DFT results

[ωB97M-V//ωB97X-D3(BJ)] gaseous HfFCl3, name: trichlorofluorohafnium: ΔE_relax (cation, neutral geometry → cation geometry) = -0.58 eV, energy of the optimised anion relative to the vertically formed anion = -0.84 eV
[r2SCAN + transition-state theory with r2SCAN vibrations] hexagonal WAl₅ (P6₃22, No. 182), stoichiometric composition (remark: this method missed its lab check on diffusion in compounds; a lower path may exist): activation energy for net-transport (non-tracer) diffusion of Al along the c axis at 300 °C = 2.33 eV, log₁₀ of the c-axis Al diffusivity for net mass transport (not the tracer diffusivity) in cm²/s at 100 °C = -32.5, log₁₀ of the c-axis Al diffusivity for net mass transport (not the tracer diffusivity) in cm²/s at 300 °C = -21.6, log₁₀ of the c-axis Al diffusivity for net mass transport (not the tracer diffusivity) in cm²/s at 400 °C = -18.5, pre-exponential factor of the net-transport (non-tracer) diffusion coefficient of Al along the c axis = 0.08 cm²/s, c-axis diffusion activation volume of Al for net transport, not tracer diffusion = 0.88 atomic volumes
[r2SCAN-D4//ωB97X-D3(BJ)] loss of OH from SnCl(OH) to give SnCl in the gas phase (remark: not checked against measurements): 0 K bond dissociation energy = 3.95 eV
[RPBE] cubic AlMo₃ (Pm-3n, No. 223), native Mo interstitial (remark: the same calculation in r2SCAN missed its lab check on diffusion in compounds): migration barrier = 0.34 eV, activation energy for diffusion (formation + migration), stoichiometric crystal at 300 °C = 7.45 eV
[PBEsol ΔSCF on r2SCAN geometries] monoclinic ordered Hf₀.₅Zr₀.₅O₂ (Pc, No. 7), substitutional N impurity at the O site, polar orthorhombic phase, Hf and Zr in alternate (001) planes, charge +1, on the O site with 2 Hf at 2.04 to 2.13 Å and 1 Zr at 2.17 Å, atom: N with 1 O at 1.54 Å, 2 Hf at 2.15 to 2.20 Å and 2 Zr at 2.29 to 2.91 Å, part of the defect (remark: such values missed their lab check): N 1s binding energy minus that of nitrogen substituting for oxygen in charge state -1 = 2.54 eV
[ωB97X-D3(BJ)] gas-phase reaction of Ru(CH₂CHCHCH₂)(CO)₂ with HCl giving the oxidative-addition product RuH(CH₂CHCHCH₂)Cl(CO)₂ (remark: a species has a lower, rearranged form; the path may end in a higher isomer of the product): product Cl-H distance for the bond that was broken = 4.00 angstrom, MBO of the broken Cl–H bond in the product = 0.03, d(Ru–Cl) of the new bond in the product = 2.46 angstrom, Mayer bond order of the product's new ruthenium–chlorine bond = 0.81, d(Ru–H) of the new bond in the product = 1.59 angstrom, Mayer bond order of the product's new ruthenium–hydrogen bond = 0.79
[CCSD(T)//ωB97X-D3(BJ)] the gas-phase dissociation toluene → Ph + CH3 (remark: not checked against measurements): 0 K bond dissociation energy = 4.38 eV
[rev-vdW-DF2 on r2SCAN+rVV10 geometries] SiOₓ (amorphous, x = 1.5, cell formula Si₄₄O₆₆), reaction Si-O + HF → Si-F + H-O of one molecule with one Si-O bond, one typical 1.63 Å bond, attacked Si coordination: 3 O + 1 Si, leaving O coordination: 2 Si, angle at leaving O: 146° (remark: not checked against measurements; the glass is a bond-switching model): pre-reaction complex (PRC) formation energy from the free gas molecule and the empty glass host = -0.35 eV
[RPBE] Ti substituting for Ru at the coincidence interface of RuAl(110) with Ti-terminated TiN(111), one solute atom per 1.64 nm², matched at 13:21 surface cells, rotated by 11.3°, TiN strained by 1.7% and -1.2% (remark: not checked against measurements; an idealized interface, with no sites tried inside the TiN): lowest segregation energy, referenced to a substitutional site in bulk RuAl (negative values favour segregation) = -0.01 eV
[r2SCAN+rVV10] F-adsorbed Ir(111) (θ = 23.6 F/nm², initially adsorbate-free surface), removal of one surface atom as IrF4(g), cell area 0.76 nm² (remark: not checked against measurements; a rebuilt layer, which a real surface needn't reach; an upper bound): lowest-energy removal cost among the sites examined, any ligands taken off the surface = 1.28 eV
[a collision-limit estimate on PBE0-D3(BJ)] gas-phase reaction GeH3Et → GeH3 + Et (remark: not checked against measurements): log10 of the upper limit to the high-pressure-limit rate constant (s⁻¹) at 200 °C = -14.1, log10 of the upper limit to the high-pressure-limit rate constant (s⁻¹) at 300 °C = -8.4, log10 of the upper limit to the high-pressure-limit rate constant (s⁻¹) at 400 °C = -4.3
[DFT (r2SCAN)] t-HfO₂:Lu (P42/nmc) with 18.8% Lu on the cation sublattice and 4.69% charge-compensating V_O on the O sublattice, fully relaxed, single Hf₂₆Lu₆O₆₁ SQS (remark: not checked against measurements; the tetragonal cell is distorted, and is tetragonal only on average; nearer to cubic than to tetragonal): one third of the trace of the optical dielectric tensor = 4.58
[DFT (PBEsol)] orthorhombic IrTaSi (Pnma, No. 62), geometry optimized at the r²SCAN level, axis convention b < a < c: average Fermi velocity = 3.43 ×10⁵ m/s
[DFT-LDA] Al-doped m-ZrO₂ (P21/c), 6.25 cat% Al, with 1.56% compensating O vacancies, fully relaxed, single Zr₃₀Al₂O₆₃ SQS (remark: not checked against measurements): calculated bandgap (counting any defect levels) = 3.56 eV
[PBEsol on HSE06 geometries] diamond cubic Si, Zn at a substitutional site adjacent to Zn at a substitutional site, charge 0, spin 1, about D3d symmetry, nucleus: Si with 4 Si at 2.34 to 2.36 Å, 2.34 Å from the atom with the most spin, mean of 12 alike (remark: the ground state is unsure; probably depends on the cell's size): spin density integrated over the atom's Voronoi cell = 0.017 electrons
[RPBE//rev-vdW-DF2] CH₂C(CH)N* → CH₂CN* + CH* on Si-terminated TaSi₂(10-12) (remark: not checked against measurements): reaction energy for separately adsorbed reactants and products = 0.18 eV